Simulation summary

r²SCAN+SOC gives HfTa2MoC3 (R3m) (remark: doubtful: it includes the strain energy of another functional's geometry) a ΔHf of -0.6 eV/atom. r²SCAN+rVV10 gives Ni5AlSe2 (I4/mmm) a ΔHf of -0.4 eV/atom. PET-OMat-S (machine-learned potential) predicts that TaSiC2 (Cm) has a ΔHf of 0.0 eV/atom. DFT-HSE06 gives Ba4Pd4Li3AgZn4 (R3m) a ΔHf of -0.5 eV/atom.